DFT results

compound, space group, system, method, remark, result
Co6 Fe1 Mn1, "P4/mmm, #123", (110) in-plane biaxial strain of -1.6%, DFT (PBEsol), doubtful, a-axis length 3.448 angstrom; unit-cell edge length c 6.836 angstrom; density ρ 9.491 g/cm^3; avg. NN distance rNN 2.408 angstrom; minimum distance from Co to its nearest neighbors 2.408 angstrom; maximum first-shell bond length around cobalt 2.468 angstrom
Mo1 Nb1, "Cmmm, #65", -, DFT-LDA, -, a-axis length 3.176 angstrom; b-axis lattice constant 4.513 angstrom; unit-cell edge length c 4.464 angstrom; density ρ 9.804 g/cm^3; avg. NN distance rNN 2.739 angstrom; minimum distance from Nb to its nearest neighbors 2.739 angstrom